DFT results

crystal  space group  method  result
Tl2LiAgThO4  Cm  MACE-MPA-0 (machine-learned potential)  G_H 8.71 GPa; Young's modulus E in the Hill approximation 23.15 GPa; Poisson's ratio (Voigt–Reuss–Hill average) 0.328; longitudinal acoustic velocity (polycrystalline average) 2.274 km s⁻¹; transverse sound velocity v_t of the polycrystalline aggregate 1.150 km s⁻¹; Debye temperature derived from elastic moduli 135.1 K
InAl5As3Sb3  P3m1  PET-OMAD-S (machine-learned potential)  G_H 28.91 GPa; Young's modulus E in the Hill approximation 73.79 GPa; c11 98.69 GPa; c12 34.88 GPa; c13 29.95 GPa; c33 107.4 GPa
CuIn3P2Te2  P-4m2  PBEsol  G_H 25.09 GPa; Young's modulus E in the Hill approximation 65.76 GPa; c11 95.77 GPa; c12 31.41 GPa; c13 46.75 GPa; c33 79.77 GPa
SrCuSF  P4/nmm  PBEsol  G_H 38.13 GPa; Young's modulus E in the Hill approximation 98.07 GPa; c11 145.3 GPa; c12 36.18 GPa; c13 55.29 GPa